{"compound": "aqueous [Y(C6H4O2)(H2O)7]⁺ ion", "system": "capped square antiprismatic, singlet, ligand bound by 2 phenolic O; ligand, in any protonation state: catecholate", "method": "B3LYP-D4/C-PCM with no outer waters", "shortest bond length from Y to the ligand's phenolic O [Å]": 2.292, "longest bond length from Y to the ligand's phenolic O [Å]": 2.298, "minimum Y–O(H2O) bond distance [Å]": 2.452, "longest Y–O(H2O) bond [Å]": 2.584}